Simulation summary

Calculations on Zn4Ag4Bi3Sb (space group I4mm) with PBEsol yield a V/N of 20.4 A^3/atom.
With HSE06, we obtain for Ba2LaTaO6 (space group R-3) (+1.5% strain along the [1-100] axis, no transverse cell relaxation) a theoretical minimum direct band gap of 5.169 eV, a strain-induced change in total energy of 1.786 meV atom⁻¹ and a uniaxial stress σ (positive in tension) of 2.903 GPa.
With HSE06, we obtain for YLuH2O2S2 (space group Pm) a theoretical Eg of 3.73 eV.
With PBEsol, we obtain for Pb2CGe (space group R3m) (+1.5% strain applied along the [0001] axis) a V/N of 24.7 A^3/atom.
With PET-OMat-S (machine-learned potential), we obtain for Rb3Cs3Cd6AsP5 (space group P31m) a heat of formation of -0.34 eV per atom.
Calculations on bronze-phase TiO2 (+1% strain applied along the [100] axis) with MS0 yield a theoretical Eg of 3.33 eV. Experiment gives TiO2 (TiO2 (B), C2/m) a band gap of 3.0 eV (n-type).
With LDA, we obtain for RhCuF6 (space group Cm) (remark: doubtful: it includes the strain energy of another functional's geometry) an energy measured from that of the C2/m ordering with an unlike-pair fraction of 100% of 22.58 meV atom⁻¹.
With PBEsol, we obtain for BaGd2Se3 (space group C2/m) (-0.8% biaxial strain in the (100) plane) a net spin moment of 0.00 μB per atom.
Calculations on Ti2Ta2AgCu5 (space group P4mm) with BLYP yield a density of states within about 0.2 eV of the Fermi energy of 0.804 states/eV per atom and a maximum local spin moment of 0.001 μB.
Calculations on SnSi4C3Ge2 (space group Imm2) (-1% (100) biaxial strain) with GFN1-xTB (tight binding) yield a density of states within about 0.2 eV of the Fermi energy of 0.155 states/eV per atom, a strain-induced change in total energy of 1.460 meV atom⁻¹ and a mean in-plane stress (negative in compression) of -1.489 GPa.
Calculations on 15R-SiC with r²SCAN yield an electron effective mass m* of 0.35 m_e. As measured, SiC (R3m) has an electron mass of 1 m_e (15R).
Calculations on Cr2Rh3 (space group I4/mmm) (shear strain of +2.25% between the [110] and [001] directions) with MACE-MPA-0 (machine-learned potential) yield a strain-induced change in total energy of 2.852 meV atom⁻¹ and a τ of 3.019 GPa.
With r²SCAN, we obtain for BaCdTiSe4 (space group P21/m) a heat of formation of -1.37 eV per atom.
With PBEsol, we obtain for Ti3Mo4 (space group I4/mmm) (P = 5 GPa) a density of states within about 0.2 eV of the Fermi energy of 1.050 states/eV per atom.
Calculations on Ti3S (space group P6322) (in the Zr3S lattice) with r²SCAN yield a theoretical Eg of 0.00 eV. Experimentally, unstrained Ti3S (phase not stated) has a band gap of 0 eV (metallic, no gap).
With PBEsol, we obtain for Mg4NiRhRu2Sb4 (space group I222) a heat of formation of -0.36 eV per atom.
With optB86b-vdW, we obtain for Sr2Pd3CuBi4 (space group P-4m2) (-0.8% strain applied along the [100] axis) a density of states within about 0.2 eV of the Fermi energy of 0.451 states/eV per atom.
Calculations on Cu2FeGeSe4 (space group Pmn21) with PET-OMat-S (machine-learned potential) (remark: not the ground state) yield a heat of formation of -0.21 eV per atom.
With r²SCAN, we obtain for LiHg2AlSe4 (space group I-4) (remark: without LO-TO splitting) a maximum zone-center phonon frequency (no LO-TO splitting) of 364 1/cm.
With r²SCAN, we obtain for TiSi (space group Pm-3m) a density of states within about 0.2 eV of the Fermi energy of 1.416 states/eV per atom and an average Fermi velocity of 2.649 10⁵ m/s.
With r²SCAN, we obtain for Li2CdSiS2Te2 (space group C2) a Debye temperature from elastic constants of 232.6 K.
Calculations on CdSnP2 chalcopyrite (+2% (100) biaxial strain, out-of-plane dimension fixed) with PBEsol yield a theoretical Eg of 0.20 eV. As measured, unstrained CdSnP2 (chalcopyrite, I-42d) has a band gap of 1.17 eV (298 K, direct).
With HISS, we obtain for SrLaVO4 (space group Cmcm) a net spin moment of 0.29 μB per atom.
With TASK, we obtain for Mg2PbSnTe4 (space group P2/m) a theoretical Eg of 0.79 eV.